NH2 on the α-cristobalite SiO2(101) facet with 4.9 Si–CH3 moieties per nm², adsorbed as the whole molecule, 0.61 per square nanometre
functional: rev-vdW-DF2//r²SCAN+rVV10
remark: not checked against measurements
adsorption energy (negative if bound): -0.23 eV